First-principles data

formula & case & functional & remark & binding energy of the W 4f7/2 photoemission line (zero at the Fermi level, calibrated using one measured line) [eV] & ΔBE(W 4f7/2) vs. the substrate peak [eV] \\
\hline
adsorbate-free W(110) & surface W atom (bonded to 10 W, and to Si of the adsorbate; level with the adsorbate-free surface's top heavy atom) beside reacted SiHCl3 (split into Cl2HSi (on W) and Cl (on W)), surface coverage 0.88 nm⁻² & RPBE ΔSCF on r²SCAN+rVV10 geometries & its lab check passed, but had no case like this; other products may be lower & 31.22 & -0.17 \\